Computed values

According to r2SCAN, a (100)-oriented In2SbTi5 surface [#139] (4.1 Å thick) has an average nearest-neighbor distance of 2.813 Å, a distance between the top and bottom atomic planes of the slab of 2.554 Å and a minimum atomic pair distance r_min of 2.689 Å.
At the LDA level, Al substituting for Ga in Sc3GaO6 [Cmc21] (1 in 4) shows a computed width of the largest electronic gap close to E_F of 3.921 eV and a computed gap between the highest occupied and lowest unoccupied levels of 3.921 eV.
According to PBEsol, a neutral N vacancy (next to 2 Ti and 4 Zr) in Zr3TiN4 [Cmmm] (32-atom cell, from the pure elements) has a formation enthalpy of 3.03 eV.
According to HISS, a (100)-oriented Br3KSn surface [#63] (4.3 Å thick) has a computed electronic band gap of 3.37 eV.
At the EV93 level, a (110) film of Zr2MnRh (about 11 Å thick, with Ni for the outermost Mn) shows a density of states N(E) averaged over approximately E_F ± 0.2 eV of 0.558 states/eV per atom.
At the r2SCAN level, the (111) surface of Rb2MnI6 [Fm-3m] (6.4 Å film) shows a valence band maximum below the vacuum level of 5.78 eV.
At the r2SCAN level, a neutral vacant hafnium site (site 2 of 2) in Hf3N6Sc2Y [#12] (36-atom host supercell, chemical potentials taken from the elemental phases) (remark: doubtful) shows a formation enthalpy of 3.36 eV.
At the PBEsol level, In2MgO6Sn [#146] shows an elastic stiffness coefficient c44 of 68.64 GPa, a Hill-averaged Poisson ratio of 0.301, an aggregate compressional wave velocity V_P of 6.218 km s⁻¹, an aggregate shear-wave velocity V_S of 3.316 km s⁻¹ and a Debye temperature Θ_D from the average sound velocity of 482.4 K.
At the MACE-MPA-0 (machine-learned potential) level, CuNi5Sb2 [#139] shows a bulk modulus B_0 of 149 GPa.
At the SG4 level, Ge4Pd3 [#12] shows a density of states N(E) averaged over approximately E_F ± 0.4 eV of 0.371 states/eV per atom.
At the r2SCAN+D3(BJ) level, InSb3S6 [P21/m] shows a m_e* of 0.39 m_e.
At the OFR2 level, Ti [#12] shows a density of states N(E) averaged over approximately E_F ± 0.4 eV of 1.364 states/eV per atom.
At the r2SCAN level, a neutral helium interstitial in Cr2Rh3 [#139] (supercell size: 25 atoms) shows a largest host-atom relaxation distance of 0.297 Å.
According to LDA, lithium at the germanium position (site 2 of 4) in Ge4S3Se4Sn3 [#8] (1 out of 12) (remark: doubtful: it includes the strain energy of another functional's geometry) has a substitutional energy of -1.63 eV.
According to HSE06, FeInGaO4 [Imma] has a density of states N(E) averaged over approximately E_F ± 0.4 eV of 0.018 states/eV per atom and a maximum spin magnetic moment on a single atom of 3.604 Bohr magnetons.
According to PBEsol, Cs4IrRhBr10 [I4/mmm] has a density of states N(E) averaged over approximately E_F ± 0.4 eV of 0.771 states/eV per atom, a spin polarization around the Fermi energy of -20.06 % and a maximum spin magnetic moment on a single atom of 0.441 Bohr magnetons.
At the SOGGA level, boron at the oxygen position in pyrite-type MgO2 (1 out of 32) shows a substitutional energy of 3.62 eV.
According to PET-OMat-S (machine-learned potential), a (010)-oriented O3Rh2 surface [#60] (10.3 Å thick) has a specific surface energy of 1.45 J m⁻².
At the PET-OMat-S (machine-learned potential) level, Ca2RhIn3 [P63/mmc] shows a Voigt–Reuss–Hill shear modulus of 28.72 GPa, a Young's modulus (Voigt–Reuss–Hill average) of 73.29 GPa, an elastic stiffness coefficient c11 of 82.49 GPa, an elastic stiffness coefficient c12 of 39.28 GPa, an elastic stiffness coefficient c13 of 36.36 GPa and an elastic stiffness coefficient c33 of 103.7 GPa.
At the SCAN+rVV10 level, a sheet of Bi2Sb4STe8 [Cm] (2 layers) shows an electron affinity (EA) of 4.56 eV.
According to HSE12s, a (100)-oriented BiCaLi surface [#62] (11.5 Å thick) has a computed min. direct gap of 0.884 eV.
At the r2SCAN level, manganese at the tungsten position in hP12-B2W [#194] (1 out of 16) shows a density of states N(E) averaged over approximately E_F ± 0.4 eV of 0.265 states/eV per atom.
At the HSEsol level, a (110)-oriented Al4MgPd5 surface [#123] (6.4 Å thick) shows a computed electronic band gap of 0.00 eV.
According to WC, Au8In2SnPbSb4 [Cmmm] (remark: doubtful: it includes the strain energy of another functional's geometry) has an excess enthalpy over a mechanical mixture of I4/mmm Au4InSnSb2 and I4/mmm Au4InPbSb2 of -2.467 meV/atom.